Computed values

## near-interface H_i at the GaN(1-100)/SiO2 interface, 5.3 Å into the GaN from interface 1, bonded to 1 N at charge +1, bonded to 3 Ga at charge -1, Fermi level at the VBM of GaN, against H2 molecules
HSE06 hybrid DFT results
remark: one site in one model; its depth differs with its charge; not checked against measurements
formation energy for a defect charge of +1: -0.65 eV

## interstitial K near the interface of Si4O5N2 on Si(001), 0.3 Å into the Si from interface 2, bonded to 1 H + 2 N + 6 O at charge +1, bonded to 1 H + 2 N + 2 O + 2 Si at charge -1
r2SCAN meta-GGA results
remark: one site in one model; shallow levels aren't counted; its depth differs with its charge
defect charge stable across the Si bandgap: 1 e